DFT results

We ran DFT (r2SCAN) on cubic NNb₃V₃ (space group Fd-3m) and found that its bulk modulus is 221 GPa. We ran r²SCAN+rVV10 on C15H10Cl2O2 (space group P-1) and found that its mean electron mass is 3.80 m_e. We ran DFT (r2SCAN) on cubic Ba₂CeO₆Sn (space group Fm-3m) and found that its nearest neighbours (Sn–O) is 2.07 Å, its nearest neighbours (Ce–O) is 2.22 Å and its nearest neighbours (Ba–O) is 3.03 Å. When triclinic C₈H₁₁N₅O₃ (space group P-1) is calculated with r²SCAN+rVV10, the electron mass (at 10° from [1−11]) is 2.2 m_e, the electron mass (at 19° from [11−1]) is 3.8 m_e and the electron mass (at 17° from [1−1−1]) is 7.0 m_e. We ran r²SCAN+rVV10 on Ba2CaBi2 (space group Cmc21) and found that its gap slope with pressure is -102 meV/GPa, its computed gap slope with log volume is 2.47 eV, its computed least direct gap slope with log volume is 1.08 eV and its hydrostatic bulk modulus is 24.3 GPa. When rhombohedral MgRh₃Si₇ (space group R-3c) is calculated with DFT (r2SCAN), the plasma frequency is 2.93 eV, the rms Fermi velocity is 4.46 ×10⁵ m/s, the resistivity times mean free path is 27.5 ×10⁻¹⁶ Ω m², the lowest plasma frequency is 2.87 eV, the highest plasma frequency is 3.04 eV and the resistivity times mean free path along best axis is 26.4 ×10⁻¹⁶ Ω m². We ran DFT (r2SCAN) on hexagonal Cu₆GeNbS₈ (space group P6₃mc) and found that its bulk modulus is 65 GPa. We ran DFT (r2SCAN) on tetragonal AlFe₂GaMn₂Ni₂ (space group P-4m2) and found that its absorption of a small sphere in water (400 to 700 nm) is 14 μm²/μm³ and its absorption of a small sphere in water (700 to 1350 nm) is 5.4 μm²/μm³.